DFT results

At the r²SCAN+rVV10 level, SiMe3(OEt) adsorbed on Ru(0001), with a quarter layer of O in hcp hollows (2×2) (coverage 0.99 per nm², intact) shows a shortest bond from adsorbate H to surface Ru of 2.08 Å, a largest change in C-H bond length on adsorption of 0.027 Å and a largest change in Si-C bond length on adsorption of 0.010 Å.